With rev-vdW-DF2, we obtain for solid Bi(C8H18PS2)3 (C8H18PS2 has SMILES CC(C)CP(=S)([S-])CC(C)C) (molecular crystal, space group P21/c, 4 formula units per primitive cell) a mean Bi-S bond length of 2.828 Å, a shortest intermolecular S-H contact of 2.70 Å, a shortest intermolecular H-H contact of 2.12 Å and a shortest intermolecular C-H contact of 2.83 Å.